Calculated properties

Σ17 (334)[1-10] symmetric tilt boundary of a rock-salt TiN bicrystal by r2SCAN (remark: not checked against measurements) => work of separation 3.88 J/m²
BAs (space group F-43m), antiphase boundary on (110), after sliding sideways from the ideal structure by HSE06 on r2SCAN geometries (remark: not checked against measurements) => fault energy 332 mJ/m²
InGaZnO4 (IGZO) (space group P2/m), (O_i–Al_Zn) defect complex, Ga and Zn ordered in rows, charge +1, on the O site with 2 Ga at 1.89 to 1.90 Å and 2 Zn at 1.99 to 2.34 Å, atom: Al with 5 O at 1.81 to 1.91 Å, part of the defect by r2SCAN => Bader charge of Al (ground state) 2.51 e
gaseous MoCp(allyl)(CO), name: (allyl)(carbonyl)(cyclopentadienyl)molybdenum by B2GP-PLYP-D3(BJ)//ωB97X-D3(BJ) (remark: not checked against measurements; a ground state's spin is unsure) => vertical ionization energy 6.97 eV, adiabatic ionization energy 6.36 eV, vertical electron affinity 1.01 eV, adiabatic electron affinity 1.34 eV